Computed values

According to r2SCAN shifted to the HSE06 gap + spin-orbit coupling, Sr3Po2Se [P-3m1, #164] has a calculated onset above band gap of 0.63 eV, an onset of direct absorption at 10 per μm of 2.50 eV, a direct absorption at 589 nm of 1.2 per μm and an efficiency of an ideal solar cell 0.5 μm thick by direct absorption of 15.6 %.
According to r2SCAN+U+rVV10 shifted to the HSE06 gap, Cs3NiCl7 [P4/mbm, #127] has a calculated onset above band gap of 0.05 eV, an onset of direct absorption at 10 per μm of 2.56 eV, a direct absorption at 589 nm of 3.9 per μm and an efficiency of an ideal solar cell 0.5 μm thick by direct absorption of 24.6 %.
According to r2SCAN+rVV10 shifted to the HSE06 gap, copper antimony disulfide [Pnma, #62] has a calculated onset above band gap of 0.15 eV, an onset of direct absorption at 10 per μm of 2.01 eV, a direct absorption at 589 nm of 18 per μm and an efficiency of an ideal solar cell 0.5 μm thick by direct absorption of 27.3 %.
According to r2SCAN+U+rVV10 shifted to the HSE06 gap, LiMnIn2Cl5 [Cmc21, #36] has a calculated onset above band gap of 0.05 eV, an onset of direct absorption at 10 per μm of 4.00 eV, a direct absorption at 589 nm of 0.00 per μm and an efficiency of an ideal solar cell 0.5 μm thick by direct absorption of 10.6 %.